First-principles data

formula  space group  case  method  remark  substitution energy [eV]
Hg6SSe5  C2  I_Se center (site 2 of 3), on 1 of 15 sublattice sites  HSE06+D3(BJ)  doubtful: it includes the strain energy of another functional's geometry  0.55
cubic BaFeO3  -  Cd_Fe center, on 1 of 7 sublattice sites  HSE  doubtful: it includes the strain energy of another functional's geometry  2.46
NaCl-type lithium iodide  -  S_I center, on 1 of 27 sublattice sites  GGA-PBEsol  -  2.05
strontium digermanide  R-3m  As_Ge center (site 1 of 2), on 1 of 16 sublattice sites  GGA-PBEsol  -  -0.21
Ir3PtCu4  C2/m  Au_Cu center (next to 6 Cu and 6 Ir), on 1 of 16 sublattice sites  GGA-PBEsol  -  0.19
beta-silver aluminate  -  Pb_Al center, on 1 of 8 sublattice sites  r²SCAN  -  7.03
Cu3Au-type PdCu3  -  Ir_Pd center, on 1 of 8 sublattice sites  DFT-LDA  doubtful: it includes the strain energy of another functional's geometry  0.95
MgRh4ZnGa2  P4/mmm  Co_Zn center, on 1 of 4 sublattice sites  r2SCAN+rVV10  doubtful: it includes the strain energy of another functional's geometry  1.12
HfIrCu4  F-43m  Pd_Ir center, on 1 of 4 sublattice sites  SOGGA  -  -0.42
BiSb2GaSe6  -  Zn substituting for Ga in a sheet, 1 in 4  SOGGA  doubtful: it includes the strain energy of another functional's geometry  0.23
NbIrCu4  F-43m  Zn_Cu center, on 1 of 16 sublattice sites  PET-OMat-S (machine-learned potential)  -  -0.41
Ba3Ir4Ge4  I-42m  Ru_Ir center, on 1 of 12 sublattice sites  PET-OMat-S (machine-learned potential)  -  0.42